Computed values

formula  space group  case  functional  remark  result  experiment
D022 NbAl3  I4/mmm  As replacing Al (As_Al) (site 1 of 2), 1 of 27 replaced  HISS  -  DOS near E_F (about ±0.4 eV) 0.157 states/eV per atom  -
orthorhombic LaFeO3  -  -  PBEsol  -  DOS near E_F (about ±0.4 eV) 0.545 states/eV per atom; spin polarisation near the Fermi level -64.20 %; largest single-site spin moment (m_max) 2.450 μB  ordered moment 4.4 μB (orthorhombic perovskite, for Fe, neutron diffraction)
HfTaW2C4 (hafnium tantalum tungsten carbide)  P-1  -  PBEsol  -  DOS near E_F (about ±0.4 eV) 0.252 states/eV per atom  -
La4MoSeS2Te8  Cm  -  rev-vdW-DF2  doubtful  DOS near E_F (about ±0.4 eV) 0.474 states/eV per atom  -